First-principles data

| compound | symmetry | theory | result |
|---|---|---|---|
| CrTi2VN4 | I-4m2, tetragonal | r2SCAN meta-GGA | calculated density 5.72 g/cc; formation energy ΔEcp relative to the most competing phases 38 meV/atom; cohesive energy per atom 6.07 eV per atom; density of states at the Fermi level 0.33 per eV per atom |
| AgCd2InS4 | P2/m, monoclinic | HSE06+D3 | atomic volume 23.1 Å³ per atom |